r2SCAN+rVV10//rev-vdW-DF2 predicts that Al(C₂H₅)₃Cl on η2-CuAl(001), Al/Cu termination, axes chosen so that b < c < a (remark: the same calculation in rev-vdW-DF2 missed its lab check) has a formation energy w.r.t. Al(s) + CH₄(g) + HCl(g) + H₂(g) of 1.53 eV.

rev-vdW-DF2 gives N₂H₄ adsorbed on the Ir(211) surface precovered with 1.8 × 10^14 CH₂CHCH₂/cm² (1.09 nm² surface supercell) a shortest N–Ir bond length between adsorbate and surface of 2.16 Å, a longest nitrogen-hydrogen bond length in the adsorbate of 1.05 Å and a nitrogen–nitrogen bond length in the adsorbate of 1.47 Å.

PBEsol on HSE06 geometries predicts that an oxygen–silicon defect pair (O(N)–Si(N)) in β-Si₃N₄ (P6₃/m) (charge -1, spin 1/2, on the N site with 3 Si at a mean 1.74 Å and the N site with 3 Si at a mean 1.74 Å, about C1 symmetry, nucleus: Si with 1 O at 1.66 Å, 2 N at 1.73 to 1.75 Å and 1 Si at 2.17 Å, 3.22 Å from the atom with the most spin) (remark: the isotropic part lacks core polarization) has an isotropic HFCC of ²⁹Si of -32.7 MHz and an anisotropic part b of the silicon-29 hyperfine interaction (where A∥ = a + 2b) of -3.44 MHz.

HSE06 on r2SCAN geometries gives an O atom (neighbours Ga at 2.04 Å (which has 5 O), In at 2.07 Å (5 O), In at 2.24 Å (4 O), In at 2.27 Å (5 O); 2.57 Å from the defect) at an O vacancy holding one H (charge -1; as H on metal; the missing O was bonded to 4 In; nearest metals In at 2.1 Å, In at 2.2 Å, In at 2.3 Å, In at 2.4 Å and Ga at 2.7 Å) in amorphous In-Ga oxide (In:Ga = 2:1) (remark: such values missed their lab check; a learned potential made the glass; it may ionize in a larger cell; metals trap two of the electrons, and in HSE06 such forms are almost never as stable as charge +1) an oxygen-17 quadrupolar coupling C_Q of -2.58 MHz and an electric-field-gradient (EFG) asymmetry η of 0.16.

rev-vdW-DF2 gives Zr_Si in TaSi₂(10-12) (Si termination, depth 0.4 Å) a height of Zr relative to the top atomic plane of the clean surface of 0.09 Å, a shift of Zr from its lattice site of 0.48 Å, a d_min(Zr–Si) of 2.74 Å, a d_min(Zr–Ta) of 2.84 Å, a q_Bader(Zr) of 0.93 e and a maximum atomic displacement d_max in the host of 0.22 Å.

LAK on r2SCAN geometries gives an In atom (bonded to 6 O; 3.49 Å from the defect) at an O vacancy with one H 3.2 Å away (charge -1; as H on metal; the missing O was bonded to 1 In, 1 Ga and 2 Zn; the metals nearest to the vacant site are Ga at 1.5 Å, In at 1.9 Å, Zn at 2.2 Å, In at 3.0 Å and In at 3.6 Å) in amorphous In-Ga-Zn oxide (In:Ga:Zn = 2:1:2) (remark: such values missed their lab check, which had only other elements; a learned potential made the glass; metals trap two of the electrons, and in HSE06 such forms are almost never as stable as charge +1) a C_Q (e²qQ/h) of ¹¹⁵In of 242 MHz.

HSE06-D3(BJ)//r2SCAN+rVV10 with a ωB97M-V cluster correction predicts that the etch step (*Si)2(*SiH)SiH + H(g) → (*Si)2SiH2 + *SiH• (H• breaking the Si-Si dimer bond; biaxially strained by +2%) on (100) silicon with a 2×1 dimer reconstruction and every dimer atom singly H-terminated (1.23 nm² supercell) (remark: not checked against measurements) has an E(product) − E(separated reactants) of -1.33 eV.

HSE06 on r2SCAN geometries predicts that an O atom (bonded to 3 In and 1 Ga; 2.58 Å from the defect) at an O vacancy with one H 3.2 Å away (charge -1; as H on metal; the missing O was bonded to 4 In; the metals nearest to the vacant site are In at 1.8 Å, In at 1.8 Å, In at 2.4 Å, In at 3.8 Å and In at 3.8 Å) in amorphous InGaO_x (In/Ga = 3/1) (remark: such values missed their lab check; a learned potential made the glass; metals trap two of the electrons, and in HSE06 such forms are almost never as stable as charge +1) has an oxygen-17 quadrupolar coupling C_Q of -3.64 MHz.

r2SCAN ΔSCF predicts that a metal with a share of the trapped electrons at interstitial H (charge -1; with two electrons trapped on metals) in amorphous InGaO_x (In/Ga = 1/5) (remark: not checked against measurements; a learned potential made the glass; some sites may ionize in a larger cell; most sites include a lasting rearrangement of the glass; most sites are probably less stable than at charge +1) has an intersite spread in the chemical shift of the In 3d photoelectron binding energy (1σ, restricted to the 23 sites where that atom is In) of 0.19 eV.

HSE06 ΔSCF on r2SCAN+rVV10 geometries gives a Zn atom (in C6H18SbSi2Zn; bonded to Sb, and to O of the surface) of the adsorbed product of the step O-ZnCl* + Sb(SiMe3)3 → O-Zn(Sb(SiMe3)2)* + SiMe3Cl (earlier: ZnCl2 binds at O-H and loses Cl as HCl) on hydroxylated α-cristobalite SiO₂(101) (single silanols, 4.9 OH/nm²) (at a coverage of 0.61/nm²) (remark: not checked against measurements; the product may have lower forms; less sure, as electrons probably drifted into a level that the hole pulls down) a XPS chemical shift of Zn 2p3/2 vs. Zn bonded to 2 Cl in ZnCl₂(g) of -2.88 eV.

PBEsol on HSE06 geometries gives interstitial H (charge +1; 4.9 Å into the amorphous Hf0.5Zr0.5O2 from the SiO2/Hf0.5Zr0.5O2 interface nearest the channel's upper face; nearest its centre are H at 0.0 Å, O at 1.0 Å and O at 1.8 Å) in a stack of Hf₀.₅Zr₀.₅O₂/SiO₂ (IL)/Si(001) (remark: atoms' shifts narrowly missed their lab check; one small model of the interface) a change in initial-state Zr 3d binding energy caused by the defect at one atom 2.7 Å from its centre of 0.29 eV, a defect-induced ΔEB(O 1s) (initial state, averaged over 2 atoms 2.8 Å from the defect center) of 0.06 eV, a change in initial-state Hf 4f binding energy caused by the defect at one atom 2.9 Å from its centre of 0.10 eV, a change in initial-state O 1s binding energy caused by the defect at one atom 2.9 Å from its centre of 0.06 eV, a defect-induced ΔEB(O 1s) (initial state, averaged over 2 atoms 3.3 Å from the defect center) of 0.12 eV and a change in initial-state Zr 3d binding energy caused by the defect at one atom 3.5 Å from its centre of 0.17 eV.

vdW-DF2 gives SiH2(NHtBu)2 adsorbed on bare TiN(111), ending in Ti (non-dissociative adsorption, θ = 0.68 nm⁻²) (remark: at best metastable, as a reacted form is lower in r2SCAN+rVV10) a shortest bond from adsorbate Si to surface Ti of 2.60 Å.

r2SCAN meta-GGA gives an In atom (bonded to 6 O; 3.60 Å from the defect) at an O vacancy holding two H (charge 0; as two H on metals; the missing O was bonded to 2 In and 2 Zn; nearest metals Zn at 2.0 Å, In at 2.1 Å, Zn at 2.5 Å, In at 2.7 Å and In at 3.4 Å) in amorphous In-Zn oxide (In:Zn = 1:1) (remark: such values missed their lab check, which had only other elements; a learned potential made the glass; the structure isn't a minimum in HSE06) a C_Q (e²qQ/h) of ¹¹⁵In of 205 MHz and an electric-field-gradient (EFG) asymmetry η of 0.39.

rev-vdW-DF2 predicts that the reaction SiH3CH3* → CH3* + SiH3* on Si-terminated NiSi2(111) precovered with 5.2 CH2CHCH2 per nm² (1.15 nm² cell) (remark: not checked against measurements; the surface itself rearranges; the layer has a lower arrangement that the search missed; the search may have missed a lower arrangement of the layer) has an energy of reaction with all species adsorbed separately of 0.14 eV.

r2SCAN+rVV10 gives the NbOI₂-type NbOBr₂ monolayer (at +2% strain along the halogen-bridged axis with the other axis held, uniform polarization reversal at fixed lattice) (remark: not checked against measurements) a switching barrier of 15.05 meV per 8-atom cell.

rev-vdW-DF2//r2SCAN+rVV10 gives the reaction AsH3(g) + Cl* → AsH2* + HCl(g) (exchange with a surface group; the molecule's H atom bonds to the surface group's Cl atom, and the rest of the molecule stays on the surface) at a surface Ga atom at the trench's edge on otherwise clean GaAs(001)-β2(2×4) surface (As-H at a neighbouring site, 2.55 nm² periodic surface cell) (remark: not checked against measurements) a ΔE‡ (from the adsorbed state) of 1.60 eV, a ΔE‡ measured from the infinitely separated reactants of 1.04 eV and an activation energy of the reverse reaction starting from the adsorbed products of 0.92 eV.